Task: estimate the HSE06 (relaxed in HSE06) result for a single H substituting for one O in amorphous In–Si oxide of composition In:Si = 14:1 (Fermi energy set to the CBM, with respect to ½O2 and ½H2) (remark: a learned potential made the glass; not checked against measurements).
Answer: standard deviation of the site-dependent formation energy for the charge state q = +1 0.50 eV